Computed values

Calculations on adsorbed NO on Mo(110) with preadsorbed PF3 at 3.6 per nm² (1.12 nm² of surface per periodic cell) with rev-vdW-DF2 yield a minimum bond length from adsorbed-species nitrogen to surface molybdenum of 1.98 angstrom, a minimum bond length from adsorbed-species oxygen to surface molybdenum of 2.04 angstrom and a N–O bond length in the adsorbate of 1.48 angstrom.